{"formula": "OsPt4", "sg": "I4/m", "xc": "HSE", "atomic volume [Å³/atom]": 15}